When amorphous Sc2O3 with one added K atom (charge +1, mean over cells) is calculated with r2SCAN (remark: a learned potential made the glass), the Bader charge of potassium (K) at the saddle point of the diffusion hop is 0.74 e, the transition-state total magnetic moment for migration is 0.0 μ_B, the nearest-neighbour distance of K at the migration saddle point is 2.25 angstrom and the strain energy of the glass at the transition state of migration is 2.63 eV.
We ran r2SCAN on a potassium substitutional (K(Cu)) in Cu in Fm-3m and found that its q_Bader(K) is 0.54 e, its magnetic moment on the K atom is 0 μ_B, its relaxation volume is 17.3 Å3 and its shortest potassium-copper distance is 2.70 angstrom.
We ran r2SCAN on an extra K atom in amorphous ZnSnO3 (charge +1, mean over cells' lowest sites) (remark: a learned potential made the glass) and found that its QTAIM charge of K is 0.81 e and its total spin moment of the cell is 0.0 μ_B.
We ran r2SCAN on an extra K atom in amorphous Ta39Al14N47 (relaxed from the largest voids, mean over sites) (remark: a learned potential made the glass) and found that its electrons lost by K at its resting site (Bader analysis) is 0.67 e, its Bader volume of K at rest is 13.8 Å3, its on-site magnetic moment of potassium in its relaxed configuration is 0 μ_B and its minimum interatomic distance to K at its resting site is 2.50 angstrom.
We ran r2SCAN on amorphous Ta40W35Si25 with one added K atom (relaxed from the largest voids, mean over sites) (remark: a learned potential made the glass) and found that its electrons lost by K at its resting site (Bader analysis) is 0.46 e, its Bader volume of K at rest is 13.5 Å3, its on-site magnetic moment of potassium in its relaxed configuration is 0 μ_B and its minimum interatomic distance to K at its resting site is 2.58 angstrom.
When amorphous Ni55W45 with one added K atom (relaxed from the largest voids, mean over sites) is calculated with r2SCAN (remark: a learned potential made the glass), the K Bader charge in the transition state for the lowest-barrier migration hop is 0.47 e, the Bader volume of K at the transition state of the easiest hop is 12.6 Å3, the K magnetic moment at the saddle point of the easiest hop is 0 μ_B and the minimum K–neighbour separation at the saddle point of the most facile hop is 2.42 angstrom.